First-principles data

formula & method & remark & atomic adsorption energy with respect to the isolated atom (negative means binding) [eV] \\
\hline
isolated Ru adatom on Cu(111) with 25% Pt in the top layer & RPBE & the same calculation in r2SCAN+rVV10 missed its lab check on metal adatoms; the added element's arrangement is assumed & -2.768 \\